HSE06 gives the (1 0 0) face of tetragonal Be3ZnO4 (beryllium zinc oxide) in I-42m (t_film = 4.0 Å) (remark: doubtful: the cells may differ in a second way, such as a distortion that only some of them made, so their differences needn't come from the stated change) a theoretical Eg (direct) of 2.274 eV.
PBEsol gives cubic intermetallic V2Al3(1 1 0) in P4132 (t_film = 9.4 Å) a theoretical bandgap of 0.00 eV.
r2SCAN predicts that P incorporated on the Se sublattice (P_Se) (next to 2 Bi, 1 La and 3 Li) in monoclinic Li2LaBiSe4 (lithium lanthanum bismuth selenide) in P2/m (site fraction 1/16) has a substitutional energy of 2.49 eV.
r2SCAN gives the (1 0 0) face of tetragonal BaCuGe3 (barium copper germanide) in I4mm (t_film = 6.8 Å) (remark: doubtful) a density of electronic states g(E) within roughly 0.2 eV on either side of the Fermi level of 0.471 states/eV per atom.
PBEsol+D3(BJ) gives monoclinic NaLiCaBr4 (sodium lithium calcium bromide) in Cm a volume of 25.6 Å^3/atom.
PBEsol+D3 gives Zn incorporated on the Ga sublattice (Zn_Ga) (site 1 of 6) in monoclinic Ga2TeS in Cm (site fraction 1/18) a theoretical widest gap in the density of states around EF of 0.756 eV and a theoretical HOMO-LUMO gap of 0.000 eV.
LDA predicts that Be substituting for Co in Co in Fm-3m (1 in 27) (remark: doubtful: it includes the strain energy of another functional's geometry) has a substitutional energy of -0.41 eV.
rMS-RPBEl predicts that a neutral Mg monovacancy (V_Mg) in rhombohedral intermetallic MgZr3Rh4 in R-3m (32-atom supercell, referenced to the pure elements) (remark: doubtful: it includes the strain energy of another functional's geometry) has a defect formation energy of 2.12 eV.